First-principles data

According to r2SCAN+rVV10, a loss peak (mostly the O-H stretch of weakly hydrogen-bonded OH bonded to Si; the lower in wavenumber of 2 such) in the infrared difference spectrum (after less before, reacting groups only, field normal to the surface, 20 cm-1 line width) of the step O-H* + Ir(MeCp)(chd) → O-Ir(chd)* + MeCpH (chd = 1,3-cyclohexadiene) on α-cristobalite SiO2(101) slab bearing 4.9 single silanols (≡Si-OH) per square nanometer of surface (cell area 1.6 nm²) (remark: such values missed their lab check in r2SCAN+rVV10; the product may have lower forms) has a harmonic frequency of 3697 cm-1.
According to HSE06 on r2SCAN geometries, Si_As at the As core of the 30° Shockley partial dislocation in AlAs (aluminum arsenide) (F-43m, No. 216) (Burgers vector 1/6⟨112⟩, line along ⟨110⟩, glide plane (111), core structure: glide set, with its core atoms paired along the line, one defect per 16.1 Å of line) (remark: not checked against measurements) has a ground-state charge of the core-segregated defect with EF at the middle of the band gap of -1 e, an equilibrium charge state q in the bulk for EF = E_VBM + Eg/2 of -1 e and a 0/-1 charge-state transition energy in the bulk crystal, away from the dislocation, referenced to the bulk valence band edge of 0.29 eV.
At the r2SCAN level, Ca interstitial in a-La2O3 (charge: +2, configurational average over supercells) (remark: not checked against measurements; a learned potential made the glass; a lower path may be missing) shows a barrier to diffuse 10 Å from its lowest-energy site of 4.51 eV.
At the HSE06-D3//r2SCAN+rVV10 level, ZrCl4 on the GaN(0001) surface with three Cl atoms per four top-layer Ga (not dissociated, surface concentration 0.95E14 cm-2) (remark: not checked against measurements; the slab has an unscreened polarization field; a bond of the surface opens) shows a binding energy to the surface (negative if bound) of -0.78 eV.
According to HSE06 (relaxed in HSE06), an O vacancy in amorphous In-Sn-Zn oxide (In:Sn:Zn = 3:1:2) (remark: a learned potential made the glass; not checked against measurements; the RPA puts such levels lower in energy; some of its traps are shallow in r2SCAN, and may ionise in a larger cell; leaves out sites that trap nothing; at some sites another trap is over 1 eV lower) has a standard deviation of the (+2/0) charge transition level over sites of 0.25 eV and a std. dev. of ε(+2/0) across sites, each charge state taken after any hop to lower energy of 0.28 eV.
At the r2SCAN+rVV10 level, Si2H6 adsorbed on bare rutile TiO2(110) (coverage 0.87 per nm², reacted: split into 2 × SiH3 (on O), 1 Si-Si bond opened) (remark: not checked against measurements; electrons probably enter the slab's conduction band, so it's sensitive to the cell and method; depends on the slab's thickness; other products may be lower) shows a reactive adsorption energy relative to the gas-phase molecule (negative = exothermic) of -2.58 eV.
At the PBEsol level, the silicon impurity atom on the (111) facet of Ir (iridium) (Fm-3m, No. 225) (silicon adatom in a threefold fcc hollow of the terrace, coverage of one atom per 8.1 Å of step, on unreconstructed vicinal (332) with terraces of width 12.5 Å and close-packed B steps exposing triangular microfacets) shows a Δz above the unrelaxed top layer of the terrace of 1.77 Å and a shortest Si-Ir interatomic distance of 2.37 Å.
At the r2SCAN on r2SCAN+rVV10 geometries level, reacted C2H2 (turned into C2H2Cl (with Cl from the slab, on Si)) on Si(100)-(2×1), with one Cl on each dimer atom (coverage 0.85 per nm²) (remark: other products may be lower) shows a ΔVL on adsorption with respect to the adsorbate-free substrate of -0.05 eV.
According to ωB97M-V/SMD//B3LYP-D4, the Si–Si bond-breaking reaction of NH2O⁻ with SiH3-SiH3, a cluster model for silicon, in water (3 extra explicit H2O, [etchant] = 1 M, associative pathway) (remark: this method missed its lab check) has an electronic energy of the reactant complex relative to the isolated reactants of -32.2 kJ/mol, an electronic energy ΔE of the first intermediate (an adduct) with the separated reactants as zero of -47.5 kJ/mol, an electronic energy of the post-cleavage intermediate Int2 (new ligand on the central atom) relative to the separated-reactant asymptote of -14.9 kJ/mol, an electronic energy of TS3 (H transfer) relative to the separated reactants of -2.3 kJ/mol and an electronic energy change from the isolated reactants to the product complex of -133.6 kJ/mol.
At the DD-r2SCAN level, a Cr-for-B substitution (Cr_B) in BN (boron nitride) (F-43m, No. 216) (total spin moment of 2 μB in the +1 charge state and 3 μB in the 0 charge state) (remark: such values missed their lab check) shows a 0 K emission peak width (FWHM) for capture of a CBM electron by the +1 charge state of 0.54 eV and a spectral width of the emission at T = 0 K (h⁺ capture, initial q = 0) of 0.57 eV.
At the r2SCAN+rVV10 on rescaled rev-vdW-DF2 geometries level, a single Ag_Si substitutional defect in the first atomic layer of tetragonal MoSi2(110) with mixed Mo/Si termination (remark: the same calculation in rev-vdW-DF2 missed its lab check on pure metals; reference state: run without spin, though it may be magnetic) shows a solute segregation energy (zero at the corresponding site 4.5 Å deep, negative where this site is more stable) of -2.59 eV.
At the HSE06 on r2SCAN+rVV10 geometries level, a free-standing (011) slab of polar orthorhombic (Pca21) HfO2 with 6 cation layers (3 adsorbed H2O per face in a 37 Å² cell, negative face given 1 H⁺ taken from the positive face, polar direction c) (remark: not checked against measurements; the bare film is only metastable; some molecules are loosely bound and turn easily; sensitive to the arrangement of H) shows an ionisation potential shift relative to the clean slab (measured from the bulk valence band maximum, averaged over the two faces) of -0.04 eV.
At the HSE06 ΔSCF on r2SCAN geometries level, a vacancy of Si next to interstitial H in ZrSiO4 (I41/amd) (charge -3, atom: O with 2 Zr at 1.92 to 2.04 Å, 1.7 Å from the defect) (remark: such values missed their lab check) shows an O 1s BE shift vs. pristine crystal of -3.06 eV.
At the DD-RSH-CAM level, As on Al's site in GaAl3P4 (P-43m) (an ordered alloy) shows a 300 K emission peak width (FWHM) for capture of a CBM electron by the +2 charge state of 0.28 eV.
At the RPBE ΔSCF on r2SCAN+rVV10 geometries level, a Mo atom (bonded to 4 N, and to 2 Mo of the surface) of intact adsorbed Mo(NtBu)2(NMe2)2 on uncovered (110) face of molybdenum (surface coverage 0.65 nm⁻²) (remark: not checked against measurements; at best metastable, as a reacted form is lower; less sure for a transition metal in a compound) shows a core-level Mo 3d5/2 binding-energy shift (relative to Mo bonded to 4 N in gaseous Mo(NtBu)2(NMe2)2, after adding the adsorbate-free surface's work function) of -2.25 eV.
According to rev-vdW-DF2, the reaction Co(CH2CHCH2)(CO)2* → Co(CH2CHCH2)(CO)* + CO* on Co/Si-terminated CoSi2(110) (remark: this method puts whole depositions too far uphill) has a ΔE of reaction with adsorbates at infinite separation of -0.31 eV.